Simulation summary

Crystal	Symmetry	Case	Theory	Elastic strain energy [meV atom⁻¹]	τ_shear [GPa]
La4LuSc3O12	P-1	sheared by +4.5% between the [010] and [100] axes	PET-MAD-S 1.6+D3(BJ) (machine-learned potential)	6.892	3.593